Simulation summary

The point defect Sn(Hf) in baddeleyite-type HfO2 (charge -1, spin 1/2, about C1 symmetry, nucleus: O with 3 Hf at 2.12 to 2.19 Å and 1 Sn at 2.31 Å, 2.31 Å from the atom with the most spin) was studied in HSE (remark: this charge is never the stable one), where its ¹⁷O A-tensor eigenvalue of smallest magnitude equals -92.6 MHz, its intermediate-magnitude principal value of the ¹⁷O hyperfine tensor equals -93.0 MHz, its principal component of A(¹⁷O) with the largest absolute value equals -129 MHz and its A_iso^core(¹⁷O) equals 8.44 MHz.

Within HSE, the V(O)-H(i) associate in alpha-quartz O2Si (charge 0, spin 1/2, about C1 symmetry, nucleus: O with 2 Si at 1.61 Å, 3.85 Å from the atom with the most spin) (remark: this charge is never the stable one) is found to have a ¹⁷O A-tensor eigenvalue of smallest magnitude of -1.29 MHz, an intermediate-magnitude principal value of the ¹⁷O hyperfine tensor of -1.31 MHz, a principal component of A(¹⁷O) with the largest absolute value of -3.60 MHz and an A_iso^core(¹⁷O) of 0.38 MHz.

The V(O)-V(O) associate in corundum (Al2O3) (charge -1, spin 1/2, about Ci symmetry, nucleus: O with 4 Al at 1.84 to 1.97 Å, 3.04 Å from the atom with the most spin, mean of 2 alike) was studied in HSE, where its ¹⁷O A-tensor eigenvalue of smallest magnitude equals -18.5 MHz, its intermediate-magnitude principal value of the ¹⁷O hyperfine tensor equals -18.5 MHz, its principal component of A(¹⁷O) with the largest absolute value equals -23.7 MHz and its A_iso^core(¹⁷O) equals 0.93 MHz.